First-principles data

According to r²SCAN+D4, KZnB₃O₆ (P1̄, No. 2) has a computed width of the largest electronic gap close to E$_F$ of 5.210 eV and a computed highest occupied to lowest unoccupied eigenvalue gap of 5.210 eV.

At the DD-PBE0 level, a neutral vacancy on the Ti sublattice (site 3 of 5) in barium pentatitanate (BaTi$_5$O$_{11}$) (P2$_1$/c, monoclinic) (68-atom cell) (remark: doubtful) shows a computed width of the largest electronic gap close to E$_F$ of 1.889 eV.